When La₃Li₄Ge₄ (Immm) (r2SCAN-relaxed structure, a < b < c) is calculated with LAK + Boltzmann transport with a constant mean free path (remark: not checked against measurements), the relative resistivity change in a transverse magnetic field (orbital effect, averaged over three axes, B times mean free path of 100 T nm) is 2.9 %, the relative resistivity change in a transverse magnetic field (orbital effect, averaged over three axes, B times mean free path of 1000 T nm) is 60 %, the orbital Δρ∥/ρ0 averaged over three axes at Bℓ = 100 T·nm is 1.2 % and the orbital Δρ∥/ρ0 averaged over three axes at Bℓ = 1000 T·nm is 19 %.